formula; space group; method; remark; formation energy [eV per atom]
InGaAlAs3; Pmm2, #25; PET-OMat-S (machine-learned potential); -; -0.3
Sr4N2HBr; R-3m, #166; DFT (r2SCAN); -; -1.2
TaRu2; Cmmm, #65; PET-OMat-S (machine-learned potential); -; -0.2
GaTaO4; C2/m, #12; hybrid DFT (HSE06); -; -2.5
Hf2BC; Amm2, #38; DFT (r2SCAN); -; -0.5
Sn2PtSeS5; Cm, #8; r²SCAN+rVV10; -; -0.6
TiZn2Al; P4/mmm, #123; DFT (LDA); doubtful: it includes the strain energy of another functional's geometry; -0.4
ordered Hg0.75Zn0.25Se0.25S0.25Te0.5; Amm2, #38; r²SCAN+D3(BJ)-ATM; -; -0.3